First-principles data

Formula & System & Functional & Remark & Result \\
\hline
SiCl4 adsorbed on AlN(0001), with three F for every four top Al atoms & coverage 1.00 per nm², intact & r²SCAN+rVV10 & the slab has an unscreened polarization field; at best metastable, as a reacted form is lower in r2SCAN+rVV10; a bond of the surface opens & shortest Cl-Al bond length between adsorbate and surface 2.33 angstrom; shortest Si-F bond length between adsorbate and surface 1.67 angstrom; largest adsorption-induced change in Si-Cl bond length 0.315 angstrom \\
CH3Cl on the Al-terminated (001) surface of θ-phase CuAl2 & - & rev-vdW-DF2 & - & minimum adsorbate–surface Cl–Al distance 2.80 angstrom; maximum C–H bond distance in the adsorbate 1.10 angstrom; C–Cl bond length in the adsorbate 1.81 angstrom \\
Cl2(ads) on bare α-phase Al2O3(0001) & molecular adsorption, coverage 0.73 nm⁻² & r²SCAN+rVV10 & at best metastable, as a reacted form is lower in r2SCAN+rVV10 & shortest Cl-Al bond length between adsorbate and surface 2.36 angstrom; largest adsorption-induced change in Cl-Cl bond length 0.079 angstrom \\